According to r²SCAN, a chemically disordered alloy of ScNb0.5Ta0.5O4 (space group P2/c, No. 13) has a formation energy from the elements of -3.42 eV/atom.

At the r²SCAN level, strontium hexaaluminate (SrAl12O19) shows a formation energy from the elements of -3.32 eV/atom.

At the r²SCAN+rVV10 level, the tantalum nickel sulfide Ta2NiS4 (space group P-3m1, No. 164) shows a formation energy from the elements of -1.05 eV/atom.

At the r²SCAN level, In3(PO4)2 (space group I-43d, No. 220) shows a formation energy from the elements of -2.09 eV/atom.

At the r²SCAN level, a chemically disordered alloy of GdAl0.625Ga0.375O3 (space group Pnma, No. 62) shows a formation energy from the elements of -3.33 eV/atom.

According to r²SCAN, a chemically disordered alloy of CuAl0.625In0.375S2 (space group I-42d, No. 122) has a formation energy from the elements of -0.84 eV/atom.

According to r²SCAN, the yttrium nickel phosphide Y2Ni12P7 (space group P-6, No. 174) has a formation energy from the elements of -0.81 eV/atom.

At the r²SCAN level, a chemically disordered alloy of In0.938Rh0.062N (space group P63mc, No. 186) shows a formation energy from the elements of 0.00 eV/atom.

According to r²SCAN+rVV10, Ba4PtCu intermetallic (space group P2/m, No. 10) has a formation energy from the elements of -0.29 eV/atom.

At the r²SCAN level, a chemically disordered alloy of CuSc0.1Ga0.9O2 (space group R-3m, No. 166) shows a formation energy from the elements of -1.61 eV/atom.

At the r²SCAN level, Mg2GeO4 (space group Fd-3m) shows a formation energy from the elements of -2.57 eV/atom.

At the r²SCAN level, a chemically disordered alloy of Ca0.75Sr0.25Rh2Ge2 (space group I4/mmm, No. 139) shows a formation energy from the elements of -0.86 eV/atom.